Formula & Symmetry & Case & Functional & Remark & Result \\
\hline
gaseous Ga(MeCp)Me2 & - & name: dimethyl(methylcyclopentadienyl)gallium & G0W0@ωB97X-D3(BJ)//ωB97X-D3(BJ) & not checked against measurements & binding energy of occupied level 20, counted from the highest, with levels of like energy grouped 26.6 eV \\
magnesium oxide & - & Hg_Mg defect, charge +1, spin 1/2, about D4h symmetry, nucleus: Mg with 6 O at 2.05 to 2.10 Å, 4.26 Å from the atom with the most spin, mean of 4 alike & DD-PBE0 on HSE06 geometries & the isotropic part lacks core polarization & ²⁵Mg isotropic hyperfine coupling constant -0.79 MHz; axial component b of the ²⁵Mg hyperfine tensor (A_∥ = A_iso + 2b) -0.47 MHz \\
wurtzite AlN & P63mc & Si on Al's site next to a vacancy of N, charge +1, spin 1/2, about Cs symmetry, nucleus: Si with 3 N at 1.79 to 1.80 Å, part of the defect and with the most spin & DD-PBE0 on HSE06 geometries & - & spin-up minus spin-down electron count in the atom's Voronoi cell 0.343 electrons \\
atomic S on the Al-terminated γ-TiAl(110) surface & - & indices of the four-atom cell, 1.5 S atoms/nm², most stable site & RPBE on rescaled rev-vdW-DF2 geometries & the same calculation in rev-vdW-DF2 missed its lab check on pure metals & reaction energy for H₂S(g) → S(ads) + H₂(g) (negative if exothermic) -1.80 eV \\
zinc oxide & - & Hf_Zn defect, defect charge of +2 & r2SCAN + T-matrix & not checked against measurements; the defect's scattering is probably a little low; a charged defect's resonance can depend on the cell's size; the change in the bonds probably reaches beyond the atoms calculated & lowest phonon resonance frequency (sharp or broad resonance) in the scattering phase shifts 1.3 THz \\
alpha-quartz SiO2 & P3221 & Ge on Si's site next to interstitial F, in its lowest form at each charge & DFT-HSE06 & the supercell may bias an open shell's anisotropy; not checked against measurements & rate of change of formation energy with (001) in-plane biaxial tensile strain at charge 0 -29 meV/%; lowest slope of formation energy vs. tensile strain among defect orientations, uniaxial stress along [100], charge 0 -18 meV/%; dE_f/dε for uniaxial stress ∥ [100] (ε > 0 in tension, q = 0, max. over orientations) -12 meV/% \\
clean rutile TiO₂(110) surface & - & reaction Ti(OiPr)4* + 4 H* (on O) → Ti vacancy holding 4 H + Ti(OiPr)4(g) at a top Ti atom (originally bonded to 5 O), cell area 1.15 nm² & rev-vdW-DF2//r2SCAN+rVV10 & not checked against measurements; a state may be metastable; crowded by its periodic images; sensitive to the slab's thickness & energy to desorb the etch product 2.07 eV \\
CH₃ adsorbed on Ir(111) with a precoverage of 2.9 CH₂CHCH₂ nm⁻² & - & A = 1.03 nm² & r2SCAN+rVV10//rev-vdW-DF2 & the same calculation in rev-vdW-DF2 missed its lab check on clean surfaces & adsorption energy, with more negative values meaning stronger binding -2.01 eV; adsorption energy penalty vs. the clean surface (positive = weaker binding) 0.15 eV \\